alpha-Al2O3 in R-3c, Ga on Al's site next to Y on Al's site, in its lowest form at each charge; DFT-HSE06 (remark: not checked against measurements); formation energy change ΔE_form of the defect in charge state 0 for a -1.5% hydrostatic change in cell volume: 395 meV; formation energy change ΔE_form of the defect in charge state 0 for a +1.5% hydrostatic change in cell volume: -386 meV; strain-induced shift in formation energy under -2% in-plane biaxial strain on (001), charge state q = 0: 1061 meV; strain-induced shift in formation energy under +2% in-plane biaxial strain on (001), charge state q = 0: -998 meV; strain-induced shift in formation energy for the lowest-energy defect orientation, uniaxial stress along [100], -1% strain, q = 0: 180 meV; strain-induced shift in formation energy for the lowest-energy defect orientation, uniaxial stress along [100], +1% strain, q = 0: -181 meV
LaAlO3 glass, one N2 molecule, static structure, most stable location in one simulation box, center-to-nearest-atom distance in undisturbed glass: 2.17 Å, shortest contact: N···O 2.69 Å; r2SCAN+rVV10 (remark: a learned potential made the glass; bonds of the glass change; counted from a lower form of the glass); highest harmonic vibrational wavenumber of the guest in the rigid glass: 2420 1/cm; 2nd largest harmonic wavenumber of the guest species with the host immobilized: 270 1/cm; ω_harm of the guest (3rd highest mode, fixed host): 220 1/cm; 4th highest guest harmonic frequency in the frozen-host approximation: 190 1/cm; 5th highest guest harmonic frequency in the frozen-host approximation: 170 1/cm; 6th highest guest harmonic frequency in the frozen-host approximation: 100 1/cm
the reaction Si3H8* → SiH3SiH2* + SiH3* on Si-terminated NbSi2(10-12) precovered with 9.1 Cl per nm², 1.53 nm² cell; harmonic transition-state theory on rev-vdW-DF2 (remark: this method missed its lab check on clean surfaces' barriers; the surface itself rearranges; an adsorbed state may be short-lived; it may split as it lands; the layer has a lower arrangement that the search missed; the layer rearranges into a higher form than its reference, and a lower one may exist; the search may have missed a lower arrangement of the layer; may include a further rebuilding of the surface; getting through the layer probably has a higher barrier; only an estimate, as no saddle converged); log10(k1/s⁻¹), forward step, T = 200 °C: -5.8; log10(k1/s⁻¹), forward step, T = 300 °C: -3.1; log10(k1/s⁻¹), forward step, T = 400 °C: -1.2
aqueous deprotonation reaction [Au(NH2OH)(H2O)]⁺ → [Au(NH2OH)(OH)] + H⁺, ligand, in any protonation state: hydroxylamine; DLPNO-CCSD(T)/CBS//B3LYP-D4 plus ωB97M-V/SMD solvation with no outer waters and a literature proton hydration energy (remark: the same calculation in ωB97M-V/SMD missed its lab check; the method's mean absolute error on like measurements is 4.4 log units); pKa (25 °C): 2.7
amorphous 3:1:2 indium-gallium-zinc oxide, O atom (bonded to 3 In and 1 Zn; 3.16 Å from the defect) at an O vacancy with one H 3.6 Å away (charge -1; as H on metal; the missing O was bonded to 3 In and 1 Ga; the metals nearest to the vacant site are Zn at 1.5 Å, Ga at 1.6 Å, In at 2.5 Å, Zn at 2.8 Å and Zn at 3.5 Å); DFT-r2SCAN (remark: such values missed their lab check; a learned potential made the glass; it may ionize in a larger cell; metals trap two of the electrons, and in HSE06 such forms are almost never as stable as charge +1); ¹⁷O NMR quadrupolar coupling parameter C_Q: -2.05 MHz; quadrupolar asymmetry parameter ηQ: 0.72
P-4m2 GaAlAs2 doped with 1.4×10²¹ cm⁻³ Zn (12.5% of the Ga sites), long-range-ordered alloy, regularly spaced neutral dopants, constrained to the pristine r2SCAN cell, no SO coupling; LAK on r2SCAN geometries (remark: the same calculation in HSE06 missed its lab check); absorption-edge blueshift of the pristine host in the rigid-band approximation (RBA) at equivalent hole doping: 0.330 eV; Drude effective mass for an equal density of holes in the rigid bands of the undoped host: 0.526 m₀; unscreened ħω_p (undoped host, rigid bands, same hole concentration): 1.89 eV
amorphous Al2O3 between TaN(001) electrodes, O atom (bonded to 2 Al at 1.70 to 1.74 Å with an angle of 126°; 4.0 Å into the amorphous Al2O3 from the electrode's outer plane) in a stack; LAK ΔSCF on r2SCAN geometries (remark: atoms' shifts narrowly missed their lab check; one small model of the interface; the stack has a lower, rebuilt form; the shift's zero is unsure by a few tenths of an eV); core-level shift (CLS) of O 1s from its mean binding energy in amorphous Al2O3 between 3 and 5.5 Å from the metal: -0.83 eV
the (42-61) twin boundary in WC-type TaN; RPBE (remark: not checked against measurements); grain-boundary energy, γGB: 2.572 J/m2
an O vacancy near the interface of SiO2 on Si3N4 (model 2), 0.6 Å into the amorphous SiO2 from interface 1, at a site bonded to 2 Si; DFT-HSE06 (remark: one site in one model; this method missed its lab check); thermodynamic charge-state transition energy (0/-1) measured from the valence band top of amorphous SiO2: 6.15 eV; CTL (0/-1) depth below the a-SiO2 CBM: 1.32 eV
otherwise clean Si(001)-2×1, band of the symmetric Si-H stretch of SiH2 bonded to two Ge (one mode per cell) at the reacting site before the step SiH2* → SiH* + H* (bridging neighbouring atoms of two dimers in one row (Ge and Ge)), 2.4 nm² cell; rev-vdW-DF2; average length of the bonds undergoing the stretching vibration: 1.503 angstrom
amorphous In-Ga oxide (In:Ga = 3:1), O atom (bonded to 2 In and 1 Ga at 1.85 to 2.25 Å), defect-free, quenched sample 5; HSE06 on r2SCAN geometries (remark: such values missed their lab check; a learned potential made the glass); ¹⁷O NMR quadrupolar coupling parameter C_Q: 5.11 MHz
antipolar orthorhombic (Pbca) HfO2 with Ba on 3.12% of the cation sites and Mo on 3.12% of the cation sites, stress-free, one quasi-random Hf30BaMoO64 cell; HSE06 on r2SCAN+rVV10 geometries (remark: not checked against measurements); highest occupied energy level vs. that of the polar Pca2_1 polymorph, aligned on the anions: 0.11 eV; CBM position referenced to the CBM of the polar Pca21 phase, using anion alignment: -0.02 eV
a single Nb adatom at a close-packed step of Ir(100); transition-state theory on PBEsol with r2SCAN+rVV10's prefactor (remark: the same calculation in r2SCAN+rVV10 missed its lab check on barriers); step-edge diffusion hop rate per path along the lower side of the step at 25 °C: 0.00021 s⁻¹; step-edge diffusion hop rate per path along the lower side of the step at 100 °C: 0.41 s⁻¹; step-edge diffusion hop rate per path along the lower side of the step at 250 °C: 2300 s⁻¹; step-edge diffusion hop rate per path along the lower side of the step at 400 °C: 270000 s⁻¹
Si22C22O33H66 supercell representing low-k OSG (SiCOH) with one terminal methyl per Si, reaction Si-CH3 + H2S → Si-SH + CH4 of one molecule with one Si-CH3 bond, attack on Si bonded to 2 O and 2 C, cleaving one 1.85 Å bond to C that carries 3 H and 1 Si, at 111°, 111° and 112° to that bond, site chosen for low product energy; r2SCAN+rVV10 (remark: barely checked against measurements; the glass is a bond-switching model; probably about 0.2 eV too low, to judge by coupled cluster on molecules); TS energy (relative to the isolated molecule and bare glass): 1.98 eV; barrier height from the molecule's lowest-energy configuration adjacent to the bond: 2.23 eV
C in Fd-3m, Mg on C's site next to interstitial H, charge 0, spin 1/2, about Cs symmetry, nucleus: Mg with 1 H at 1.56 Å and 10 C at 1.80 to 2.49 Å, part of the defect, 1.8 Å from the atom with the most spin; DD-PBE0 on HSE06 geometries; local spin population from Voronoi analysis: 0.053 electrons
aqueous oxidation of the Ge-Si bond of Ge(OH)2-Si on an edge of a ten-atom cage cut from silicon and capped with H, as on a (100) face, with Si elsewhere (a cluster model of SiGe) by H2O2, with 3 extra water molecules treated explicitly, 1 mol L⁻¹ etchant, oxidation via a multistep mechanism; ωB97M-V/C-PCM//B3LYP-D4 (remark: this method missed its lab check; ωB97M-V's barriers for Ge and SiGe are far above those from measured etch rates); effective activation Gibbs energy at 25 °C (maximum rise above the lowest preceding minimum, reactants included): 79.4 kJ/mol; log10 k (Eyring, per bond, k in s⁻¹, 25 °C, 1 M etchant): -1.1
TaSi2 in P6_222, Sb_{Si}; PBEsol on r2SCAN geometries (remark: not checked against measurements); solution energy of Sb relative to bulk Sb and bulk Si: 1.90 eV
H adatom on the Rh(211) surface with an initial Cl areal density of 5.6 nm⁻², in-plane cell area 1.07 nm²; r2SCAN+rVV10//rev-vdW-DF2 (remark: the same calculation in rev-vdW-DF2 missed its lab check on clean surfaces; the slab's lower magnetic state isn't used); formation energy w.r.t. H2 gas: -0.49 eV; adsorption energy relative to that on the clean surface (positive = destabilized): 0.19 eV
o-HfO2 in Pca2_1, Ti_{Hf}-H_{i} complex, charge -3, spin 1, about C1 symmetry, nucleus: Ti with 7 O at 2.18 to 2.41 Å, part of the defect and with the most spin; PBEsol on HSE06 geometries (remark: transition-metal guests' couplings missed their lab check; much of the isotropic part may be the PAW potential's error; the electron may be partly the host's own; the orbital term is left out, and may be large); A_iso(⁴⁷Ti): 29.8 MHz
metal-ferroelectric-metal stack of (001)-oriented P4mm BaTiO3 and Pt(001) electrodes at zero bias, slab of 17 cation planes, BaO-terminated, at -3% biaxial (in-plane) strain, fcc Pt strained to fit the film, sharp single-domain model, planes indexed from the interface at the tail of P; r2SCAN+rVV10 (remark: not checked against measurements); cation ⟨q_Bader⟩ in cation layer 7: 1.56 e; cation ⟨q_Bader⟩ in cation layer 8: 2.26 e; cation ⟨q_Bader⟩ in cation layer 9: 1.56 e; cation ⟨q_Bader⟩ in cation layer 10: 2.26 e; cation ⟨q_Bader⟩ in cation layer 11: 1.56 e; cation ⟨q_Bader⟩ in cation layer 12: 2.26 e
amorphous In-Ga-Zn oxide (In:Ga:Zn = 2:3:1), Ga atom (bonded to 5 O; 3.79 Å from the defect) at an O vacancy holding one H (charge -1; as H on metal; the missing O was bonded to 1 In, 2 Ga and 1 Zn; nearest metals In at 1.6 Å, Ga at 2.0 Å, Ga at 2.1 Å, Zn at 2.7 Å and Ga at 3.5 Å); LAK on r2SCAN geometries (remark: such values missed their lab check; a learned potential made the glass; it may ionize in a larger cell; metals trap two of the electrons, and in HSE06 such forms are almost never as stable as charge +1); ⁷¹Ga quadrupole coupling constant (C_Q): 10.7 MHz
SiC in P6_3mc, Na in an interstitial site at the C core of the sessile vacancy-type Frank partial, 4H polytype, b = 1/4[0001], line direction ⟨11-20⟩, fault plane (0001), lowest-energy core found, one defect every 12.3 Å along the line; DFT-r2SCAN (remark: not checked against measurements); charge transition level ε(+2/+1) at the dislocation core, relative to the bulk VBM: 0.75 eV; charge transition level ε(+1/0) at the dislocation core, relative to the bulk VBM: 1.16 eV; charge transition level ε(0/-1) at the dislocation core, relative to the bulk VBM: 1.64 eV
tetragonal GeO2, palladium interstitial migration, path: the lowest for long-range travel along one line, charge 0; DFT-r2SCAN (remark: not checked against measurements); activation barrier for hopping: 0.19 eV
wurtzite AlN in P6_3mc, Tc_{Al}, charge +1, spin 1/2, about Cs symmetry, nucleus: Al with 4 N at 1.89 to 1.91 Å, 3.22 Å from the atom with the most spin; PBEsol on HSE06 geometries; ²⁷Al CQ: -1.71 MHz; local spin population from Voronoi analysis: 0.007 electrons